Simulation summary

Si(111) with each topmost Si atom capped by a single H, band of the torsion of CH3 bonded to C (mixed with the Hf-N stretch of N bonded to two C and Hf; torsion of CH3 bonded to N; one mode per cell) at the reacting site after the step Si-H* + Hf(NEtMe)4 → Si-Hf(NEtMe)3* + HNEtMe, cell covering 1.2 square nanometres / r2SCAN+rVV10 (remark: the product may have lower forms) / ω_harm 305 1/cm / vibrational wavenumber in the harmonic approximation with hydrogen exchanged for deuterium 258 1/cm
alpha-cristobalite SiO2 (101) surface carrying 4.9 × 10¹⁴ single silanols/cm², band of the O-H stretch of weakly hydrogen-bonded OH bonded to Si (2 modes per cell) at the reacting site after the step O-H* + Si(nPr)(OMe)3 → O-Si(nPr)(OMe)2* + MeOH, cell covering 1.6 square nanometres / r2SCAN+rVV10 (remark: such values missed their lab check in r2SCAN+rVV10; the product may have lower forms) / intensity-weighted centroid of the harmonic frequencies 3726 1/cm / vibrational wavenumber in the harmonic approximation with hydrogen exchanged for deuterium 2714 1/cm